{"compound": "Rb3V2Br9", "space_group": "P63/mmc", "method": "r2SCAN+U+rVV10", "magnetic moment per atom [μ_B/atom]": 0.29}